Simulation summary

Q: What does PET-MAD-S 1.6 (machine-learned potential) give for Ag₂Pt₅ (I4/mmm)?
A: The lowest q = 0 optical phonon frequency ν_opt (minus sign if imaginary) is 34.58 cm⁻¹.

Q: What does DFT-HSE06 give for AgAlSe₂ (P3m1) (under uniaxial strain of +0.75% in the [11̄00] direction)?
A: The cell length a is 3.741 Å, the c-axis lattice parameter is 7.136 Å, the density is 5.651 g cm⁻³, the nearest-neighbor distance averaged over all atoms is 2.548 Å, the shortest Al–X distance (X in the first shell) is 2.516 Å and the maximum first-shell Al–neighbour separation r_max is 2.636 Å.
Measurements on unstrained AgAlSe2 (chalcopyrite, I-42d) find a density of 5.07 g/cm³ (X-ray).